First-principles data

Crystal; Symmetry; Theory; E_form [eV per atom]
MgSnSe2; P4/nmm; rVV10; -0.59